Simulation summary

Task: estimate the r²SCAN + T-matrix and Boltzmann transport result for P on Ga's site in ZnInGaO4 in R3m (ordered model, charge +2, no free-carrier scattering, averaged over directions) (remark: this method missed its lab check on dopants that give free carriers; the defect's scattering is probably a little low; the real, disordered material conducts heat much less well).
Answer: lattice thermal conductivity at 300 K (1e17 defects/cm³) 24.8 W/(m K), lattice thermal conductivity at 300 K (1e18 defects/cm³) 24.7 W/(m K), lattice thermal conductivity at 300 K (1e19 defects/cm³) 24.3 W/(m K), lattice thermal conductivity at 300 K (1e20 defects/cm³) 21.2 W/(m K) and lattice thermal conductivity at 300 K (1e21 defects/cm³) 13.1 W/(m K)

Task: estimate the PBEsol (partly with r²SCAN force constants) + T-matrix and Boltzmann transport result for Sb_Al in aluminum nitride (AlN) (charge state -2, free-carrier scattering neglected, directionally averaged) (remark: the same calculation in r2SCAN missed its lab check on dopants that give free carriers; the defect's scattering is probably a little low; rough, as it's largely extrapolated to long waves; from a small supercell, whose images affect the defect strongly).
Answer: lattice thermal conductivity at 300 K (1e21 defects/cm³) 19.8 W/(m K)

Task: estimate the PBEsol (partly with r²SCAN force constants) + T-matrix and Boltzmann transport result for Co on Al's site in alpha-Al2O3 in R-3c (neutral, 1e20 defects/cm³, averaged over directions) (remark: the same calculation in r2SCAN missed its lab check).
Answer: lattice thermal conductivity at 300 K (with only the defect's mass change) 33.3 W/(m K) and lattice thermal conductivity at 300 K (with only the defect's force-constant change) 35.3 W/(m K)

Task: estimate the r²SCAN + T-matrix and Boltzmann transport result for P_C in β-silicon carbide (1×10²⁰ cm⁻³ of defects in the +1 charge state, neglecting phonon-carrier scattering) (remark: this method missed its lab check on dopants that give free carriers; the defect's scattering is probably a little low; may not be converged in the phonon mesh).
Answer: lattice thermal conductivity at 300 K (with only the defect's force-constant change) 384 W/(m K)

Q: What does HSE06 (partly with r²SCAN force constants) + T-matrix and Boltzmann transport give for As_O in α-gallium oxide (1×10²⁰ cm⁻³ of defects in the -1 charge state, neglecting phonon-carrier scattering) (remark: the same calculation in r2SCAN missed its lab check on dopants that give free carriers; the defect's scattering is probably a little low)?
A: The lattice thermal conductivity at 300 K (perpendicular to c) is 9.93 W/(m K) and the lattice thermal conductivity at 300 K (along c) is 11.0 W/(m K).

Q: What does PBEsol (partly with r²SCAN force constants) + T-matrix and Boltzmann transport give for As_Hf in monoclinic hafnium oxide (direction-averaged, q = -1, n_def = 1e20 cm⁻³, carrier-phonon scattering not included) (remark: the same calculation in r2SCAN missed its lab check on dopants that give free carriers; the defect's scattering is probably a little low; the host's anharmonic force constants fit less well than usual)?
A: The lattice thermal conductivity at 300 K (with only the defect's force-constant change) is 11.5 W/(m K).

Q: What does r²SCAN + T-matrix and Boltzmann transport give for Pd_C in cubic diamond (carbon) (net charge +1, 1 unpaired e⁻, 1E20 defects/cc, free-carrier scattering omitted) (remark: this method missed its lab check on dopants that give free carriers; leaves out scattering by the defect's spin or reorientation; rough, as its spin state depends on the k-points)?
A: The lattice thermal conductivity at 300 K (with only the defect's mass change) is 539 W/(m K) and the lattice thermal conductivity at 300 K (with only the defect's force-constant change) is 495 W/(m K).

Q: What does HSE06 (partly with r²SCAN force constants) + T-matrix and Boltzmann transport give for Ag on Si's site in diamond cubic Si in Fd-3m (charge +1, no free-carrier scattering) (remark: the same calculation in r2SCAN missed its lab check on dopants that give free carriers; may not be converged in the phonon mesh; rough, as its electronic state depends on the k-points; rough, as an atom is too loosely held to be harmonic; the force constants are rough)?
A: The lattice thermal conductivity at 300 K (1e17 defects/cm³) is 170 W/(m K), the lattice thermal conductivity at 300 K (1e18 defects/cm³) is 151 W/(m K), the lattice thermal conductivity at 300 K (1e19 defects/cm³) is 98.4 W/(m K) and the lattice thermal conductivity at 300 K (1e20 defects/cm³) is 36.9 W/(m K).

Task: estimate the PBEsol (partly with r²SCAN force constants) + T-matrix and Boltzmann transport result for Fe_Ga in gallium arsenide (GaAs) (neutral charge state, spin moment 5 μ_B, defect density 1×10²⁰ cm⁻³) (remark: the same calculation in r2SCAN missed its lab check; leaves out scattering by the defect's spin or reorientation; the change in the bonds probably reaches beyond the atoms calculated).
Answer: lattice thermal conductivity at 300 K (with only the defect's mass change) 35.4 W/(m K) and lattice thermal conductivity at 300 K (with only the defect's force-constant change) 29.1 W/(m K)